- GeIr₂O₇ (space group Pnma): r2SCAN+rVV10 (remark: the magnetic order is undecided) max. atomic moment 0.08 Bohr magnetons, magnetisation μ0M 0.05 T, absolute spin polarisation at the Fermi level 2 %, ferromagnetic stabilization energy relative to the lowest competing magnetic order 1 meV per magnetic atom
- BaRu₂O₅ (space group R3m): r²SCAN max. atomic moment 1.26 Bohr magnetons, magnetisation μ0M 0.41 T, absolute spin polarisation at the Fermi level 73 %, ferromagnetic stabilization energy relative to the lowest competing magnetic order 5 meV per magnetic atom
- FeGaAl (space group I4mm): r²SCAN max. atomic moment 1.36 Bohr magnetons, magnetisation μ0M 0.00 T, absolute spin polarisation at the Fermi level 0.00 %, ferromagnetic stabilization energy relative to the lowest competing magnetic order -140 meV per magnetic atom
- NaGa₂Cr₂O₄ (space group P3̄m1): r2SCAN+U max. atomic moment 2.42 Bohr magnetons, magnetisation μ0M 0.00 T, absolute spin polarisation at the Fermi level 0.00 %, ferromagnetic stabilization energy relative to the lowest competing magnetic order -24 meV per magnetic atom